Calculated properties

With transition-state theory on HSE06-D3(BJ)//r²SCAN+rVV10, we obtain for the reaction Ru(EtCp)2 → RuC14H17* + H* (Ru(EtCp)2 = bis(ethylcyclopentadienyl)ruthenium) at a full inhibitor layer of butanethiol (bound by BuSH → C4H9S* + H*; 0.7 per nm²) on dehydrated amorphous SiO₂ with 1.4 free OH groups per nm² and strained, exposed Si atoms (1.45 nm² surface unit cell, gas-phase pressure of 10 Pa) (remark: not checked against measurements; from a constrained structure, not a true saddle; one patch of a glass that a learned potential made; the slab has a lower form; with estimated vibrations) an Arrhenius activation energy referenced to the adsorbed state at 250 °C of 2.04 eV, a log10 of the surface reaction rate constant relative to the adsorbed state, k in s⁻¹, T = 250 °C of -8.5, a log10 of the rate constant of the reverse reaction in s⁻¹ at 250 °C of 2.1 and a log10 of the forward turnover frequency in s⁻¹ at 250 °C, neglecting the reverse reaction of -14.2.
Calculations on the reaction Mo(CO)6 → Mo(CO)5* + CO* at a full inhibitor layer of aniline (bound by aniline → C6H6N* + ½ H2; 2.7 per nm²) on clean (110) surface of tungsten (1.48 nm² of surface per supercell) with optB88-vdW//r²SCAN+rVV10 (remark: not checked against measurements; the top may be a constrained point on the way into the layer) yield a ΔETS (vs. separated reactants) of -0.13 eV and a shift of the transition-state energy by the inhibitor, inhibited less uninhibited surface, each at its best site of 4.37 eV.
With transition-state theory on r²SCAN+rVV10, we obtain for the reaction [C2H5O]* + Hf(MeCp)2Me(OMe) → Me* + [C2H5O]Hf(MeCp)2(OMe) (Hf(MeCp)2Me(OMe) = methoxo(methyl)bis(methylcyclopentadienyl)hafnium) at a full inhibitor layer of ethanol (bound by EtOH + OH* → C2H5O* + H2O; 5.9 per nm²) on amorphous HfO₂ with 6.7 OH/nm² (1.19 nm² surface unit cell, gas-phase pressure of 10 Pa) (remark: not checked against measurements; a higher saddle may lie on the way; one patch of a glass that a learned potential made; with estimated vibrations) a log10(net TOF / s⁻¹) at 150 °C, without competing reactions of -37.6, a log10(net TOF / s⁻¹) at 250 °C, without competing reactions of -31.2 and a log10(net TOF / s⁻¹) at 350 °C, without competing reactions of -26.8.
With r²SCAN+rVV10, we obtain for the reaction Mo(CO)6 → Mo(CO)5* + CO* at a full inhibitor layer of trimethoxy(phenyl)silane (bound by SiPh(OMe)3 → SiC8H11O2* + CH3O*; 1.1 per nm²), less one molecule per cell, on clean (100)-oriented TiN surface (1.78 nm² of surface per supercell) (remark: not checked against measurements; its electronic state is in doubt) a reaction energy before product desorption, relative to the separated reactants of -2.86 eV.
Calculations on the reaction Ni(dmap)2 → C10H23N2NiO2* + H* (by C-H scission; Ni(dmap)2 = bis(1-dimethylamino-2-propoxo)nickel) on clean (0001) surface of ruthenium (1.57 nm² of surface per supercell) with optB88-vdW//r²SCAN+rVV10 (remark: r2SCAN+rVV10 missed its lab check on barriers; the adsorbed molecule has a nearly broken bond) yield a barrier height measured from the adsorbed state of 0.57 eV.